First-principles data

Task: estimate the r²SCAN+U result for braunite (Mn7SiO12).
Answer: rms displacement of Mn along c at 298 K 0.063 angstrom, r.m.s. amplitude of thermal vibration of Mn transverse to the c-axis at T = 298 K 0.073 angstrom, rms displacement of Si along c at 298 K 0.059 angstrom, r.m.s. amplitude of thermal vibration of Si transverse to the c-axis at T = 298 K 0.059 angstrom, rms displacement of O along c at 298 K 0.077 angstrom and r.m.s. amplitude of thermal vibration of O transverse to the c-axis at T = 298 K 0.078 angstrom

Task: estimate the r²SCAN+U and HSE06 result for Na2Co(HPO3)2 (P212121).
Answer: strongest IR peak position 1078 cm⁻¹, integrated molar absorption coefficient of the strongest IR band 1342 km/mol, total integrated IR intensity 6044 km/mol and highest infrared-active longitudinal optical mode frequency 2513 cm⁻¹